Computed values

| formula | space group | method | remark | Debye temperature from elastic constants [K] |
|---|---|---|---|---|
| Ag3TaS3Te | R3m | r²SCAN | - | 159.3 |
| Fe1 La1 O6 Pb1 Sn1 | Pc, #7 | PBEsol | not the ground state | 402.2 |
| Pu1 S1 | Pm-3m, #221 | LDA | - | 262.3 |
| Ga1 Li1 S1 Te1 | Cc, #9 | r²SCAN | - | 246.6 |